Calculated properties

reaction Ir(C2H4)2(Cp)* → Ir(C2H4)2* + (Cp)* on Ir(111) precovered with 5.6 NH per nm², lateral cell area: 1.61 nm² by harmonic transition-state theory on optB88-vdW//rev-vdW-DF2 (remark: the same calculation in rev-vdW-DF2 missed its lab check on clean surfaces' barriers; the layer rearranges into a lower form than its reference; counts from the reactant's rearranged layer; the search may have missed a lower arrangement of the layer; a lower path, on which other bonds change too, may exist; the saddle is mainly another motion than the bond's breaking; may be too fast, as any rise to the separated fragments isn't counted) → log10 of the forward rate constant in s⁻¹ (200 °C) -5.7, log10 of the forward rate constant in s⁻¹ (300 °C) -2.6, log10 of the forward rate constant in s⁻¹ (400 °C) -0.4
CH3CH(CH3)OH* → CH3C(CH3)OH* + H* on Mo(110) precovered with 1.8 CH2CHCHCH2/nm², lateral cell area: 1.12 nm² by harmonic transition-state theory on rev-vdW-DF2 (remark: this method missed its lab check on clean surfaces' barriers; the layer has a lower arrangement that the search missed; may be too fast, as any rise to the separated fragments isn't counted) → log10 of the forward rate constant in s⁻¹ (200 °C) 4.3, log10 of the forward rate constant in s⁻¹ (300 °C) 5.8, log10 of the forward rate constant in s⁻¹ (400 °C) 6.8
RuF5* → RuF4* + F* on Ru(0001) already carrying 9.8 × 10¹⁴ O adatoms/cm², lateral cell area: 1.02 nm² by harmonic transition-state theory on optB88-vdW//rev-vdW-DF2 (remark: the same calculation in rev-vdW-DF2 missed its lab check on clean surfaces' barriers; may be too fast, as any rise to the separated fragments isn't counted) → log10 of the forward rate constant in s⁻¹ (200 °C) 1.8, log10 of the forward rate constant in s⁻¹ (300 °C) 3.6, log10 of the forward rate constant in s⁻¹ (400 °C) 4.9, log10 of the reaction probability per collision from the gas (300 °C, if the layer doesn't block it) 0.0
elementary step HfNBr2* + H* → HfNBr* + HBr* on Hf/N-terminated HfN(100) by harmonic transition-state theory on optB88-vdW//rev-vdW-DF2 (remark: the same calculation in rev-vdW-DF2 missed its lab check on barriers; freeing the products takes more than this barrier; a much lower path may exist; the path's real top is probably higher; only an estimate, as no saddle converged; a reactant or product has no intact minimum) → log10 of the forward rate constant in s⁻¹ (200 °C, per site at unit coverages) -20.3, log10 of the forward rate constant in s⁻¹ (300 °C, per site at unit coverages) -14.3, log10 of the forward rate constant in s⁻¹ (400 °C, per site at unit coverages) -10.0
the reaction (CH3)3CNH2* → CH3C(CH2)(CH3)NH2* + H* on Rh(111) precovered with 7.9 CO per nm², 1.01 nm² cell by harmonic transition-state theory on r2SCAN+rVV10//rev-vdW-DF2 (remark: the same calculation in rev-vdW-DF2 missed its lab check on clean surfaces' barriers; the slab's lower magnetic state isn't used; may be too fast, as any rise to the separated fragments isn't counted) → log10 of the forward rate constant in s⁻¹ (200 °C) 6.5, log10 of the forward rate constant in s⁻¹ (300 °C) 7.6, log10 of the forward rate constant in s⁻¹ (400 °C) 8.3
SiCl dissociation step on Co/Si-terminated CoSi2(110) (SiCl(a) → Cl(a) + Si(a)) by harmonic transition-state theory on RPBE//rev-vdW-DF2 → log10 of the forward rate constant in s⁻¹ (200 °C) 0.0, log10 of the forward rate constant in s⁻¹ (300 °C) 2.2, log10 of the forward rate constant in s⁻¹ (400 °C) 3.8, log10 of the backward rate constant in s⁻¹ (300 °C, per site at unit coverages) 7.8
elementary step Ti(CH3)Cl3* → TiCl3* + CH3* on the Si-terminated C54-TiSi2(111) slab bearing 3.7 N(CH3)2 species per nm², lateral cell area: 1.36 nm² by harmonic transition-state theory on rev-vdW-DF2 (remark: this method missed its lab check on clean surfaces' barriers; the barrier may be far too high, as the path may not begin at the reactant's lowest pose; may be too fast, as any rise to the separated fragments isn't counted) → log10 of the forward rate constant in s⁻¹ (200 °C) 3.3, log10 of the forward rate constant in s⁻¹ (300 °C) 4.8, log10 of the forward rate constant in s⁻¹ (400 °C) 5.9
dissociation of SiBrCl3* into SiCl3* and Br* on the Si-terminated HfSi(210) surface (lattice parameters b < c < a) by harmonic transition-state theory on RPBE//rev-vdW-DF2 (remark: the path may rise further; only an estimate, as no saddle converged; the reactant is unbound in this method, so this means little) → log10 of the forward rate constant in s⁻¹ (200 °C) 7.5, log10 of the forward rate constant in s⁻¹ (300 °C) 8.4, log10 of the forward rate constant in s⁻¹ (400 °C) 9.0